DFT results

Task: estimate the r2SCAN result for tetragonal ScSeY (space group P4/nmm).
Answer: energy of formation -1.20 eV/atom

Task: estimate the LAK result for hexagonal Bi2Cs5K (space group P-6m2) (remark: doubtful: it includes the strain energy of another functional's geometry).
Answer: energy of formation -0.44 eV/atom

Q: What does HSE06 give for Ti2Ir6B (space group Fm-3m) (remark: doubtful: it includes the strain energy of another functional's geometry)?
A: The energy of formation is -0.86 eV/atom.

Q: What does PBEsol give for stannite Cu2S4SiZn (space group I-42m)?
A: The energy of formation is -0.59 eV/atom.

Q: What does PBEsol give for tetragonal Co2GeNi (space group P4/mmm) (remark: doubtful: it relaxed to a cell whose proportions differ from the given one's by over 8%)?
A: The energy of formation is -0.16 eV/atom.

Q: What does PBEsol give for an atomically thin sheet of NbS6Sn2?
A: The energy of formation is -0.59 eV/atom.

Q: What does r2SCAN give for rhombohedral Co4Cu3Ni (space group R-3m)?
A: The energy of formation is 0.11 eV/atom.

Task: estimate the SOGGA result for Ni5AgCu4Bi2 (space group Cm) (remark: doubtful: it includes the strain energy of another functional's geometry).
Answer: energy of formation 0.16 eV/atom

Task: estimate the r2SCAN result for tetragonal Ba2Cu3O6Y.
Answer: energy of formation -2.16 eV/atom

Q: What does vdW-DF-cx give for monoclinic AgCu7O4 (space group C2/m) (remark: doubtful: it includes the strain energy of another functional's geometry)?
A: The energy of formation is -0.35 eV/atom.

Task: estimate the PBEsol result for rhombohedral Hf2O10TiZr2 (space group R3m).
Answer: energy of formation -3.43 eV/atom

Task: estimate the LDA result for MoSn3S6Se2 (space group Pm) (remark: doubtful: it includes the strain energy of another functional's geometry).
Answer: energy of formation -0.59 eV/atom

Q: What does rVV10 give for C2H7N3Se2 (space group P-1)?
A: The energy of formation is 0.01 eV/atom.

Task: estimate the PBEsol result for cubic F6LiSb (space group Fm-3m).
Answer: energy of formation -2.55 eV/atom

Task: estimate the rVV10 result for orthorhombic C2H6Cl5TaTe (space group Cmc21).
Answer: energy of formation -0.72 eV/atom

Task: estimate the optB88-vdW result for tetragonal AlCa2Cu3Ga4 (space group P-4m2) (remark: doubtful: it includes the strain energy of another functional's geometry).
Answer: energy of formation -0.37 eV/atom